[r²SCAN+SOC] HfCuIn (Immm): computed VBM–CBM gap = 0.00 eV
[r2SCAN] ordered Hf₀.₇₅Zr₀.₂₅AuAl (Imm2): heat of formation = -0.62 eV atom⁻¹